{"compound": "ZrO2", "space_group": "P42/nmc", "system": "Pb substituting for Zr, 1 in 8", "method": "GW (G0W0@r2SCAN)", "calculated largest E_g near the Fermi energy [eV]": 4.014, "calculated HOMO-LUMO gap [eV]": 4.014, "experimental value": "undoped ZrO2 (tetragonal, P42/nmc): band gap = 5.8 eV"}
{"compound": "triclinic H10MgO10P2", "space_group": "P-1", "method": "DFT (LDA)", "calculated largest E_g near the Fermi energy [eV]": 5.438, "calculated HOMO-LUMO gap [eV]": 5.438}
{"compound": "thortveitite-type indium disilicate", "system": "rhodium dopant on a silicon site (RhSi), substituted fraction x = 1/6", "method": "DFT-HSE06", "calculated largest E_g near the Fermi energy [eV]": 2.588, "calculated HOMO-LUMO gap [eV]": 2.588, "total spin moment m_s of the cell [Bohr magnetons]": 1, "largest single-site spin moment (m_max) [Bohr magnetons]": 0.602}
{"compound": "rhombohedral CdMgSTe", "space_group": "R3m", "system": "aluminum dopant on a cadmium site (AlCd) (next to 1 S and 3 Te), substituted fraction x = 1/8", "method": "DFT-HSE06", "calculated largest E_g near the Fermi energy [eV]": 1.543, "calculated HOMO-LUMO gap [eV]": 0.000}
{"compound": "In3Ga3Al2P8", "space_group": "Pm", "system": "neutral In-on-Al antisite (site 2 of 2), 32-atom cell", "method": "DFT-PBEsol", "calculated largest E_g near the Fermi energy [eV]": 0.959, "calculated HOMO-LUMO gap [eV]": 0.959}
{"compound": "rhombohedral HPoRb3", "space_group": "R-3m", "system": "neutral vacant hydrogen site (VH), 35-atom supercell", "method": "DFT-HSE06", "calculated largest E_g near the Fermi energy [eV]": 1.659, "calculated HOMO-LUMO gap [eV]": 0.644, "total spin moment m_s of the cell [Bohr magnetons]": 1, "largest single-site spin moment (m_max) [Bohr magnetons]": 0.020}
{"compound": "monoclinic CdO7Zn6", "space_group": "C2", "method": "HISS", "calculated largest E_g near the Fermi energy [eV]": 3.008, "calculated HOMO-LUMO gap [eV]": 3.008}
{"compound": "stannite-type CdCu2SiTe4", "system": "germanium dopant on a tellurium site (GeTe), substituted fraction x = 1/16", "method": "DFT-HSE06", "calculated largest E_g near the Fermi energy [eV]": 0.700, "calculated HOMO-LUMO gap [eV]": 0.000}
{"compound": "glaserite-type K3O8ScV2", "system": "neutral vacant oxygen site (Va_O) (2-fold site), 42-atom supercell", "method": "AM05", "calculated largest E_g near the Fermi energy [eV]": 1.837, "calculated HOMO-LUMO gap [eV]": 0.000}
{"compound": "GdSiO", "space_group": "C2/m", "method": "DFT-HSE06", "calculated largest E_g near the Fermi energy [eV]": 1.100, "calculated HOMO-LUMO gap [eV]": 1.100, "largest single-site spin moment (m_max) [Bohr magnetons]": 6.927}
{"compound": "monoclinic AlGaInP3", "space_group": "Pm", "method": "DFT-HSE06", "calculated largest E_g near the Fermi energy [eV]": 2.167, "calculated HOMO-LUMO gap [eV]": 2.167}
{"compound": "monoclinic Br5Cs3Li2", "space_group": "Cm", "system": "selenium dopant on a bromine site (SeBr) (3-fold site), substituted fraction x = 1/15", "method": "GW (G0W0@r2SCAN)", "remark": "doubtful", "calculated largest E_g near the Fermi energy [eV]": 2.755}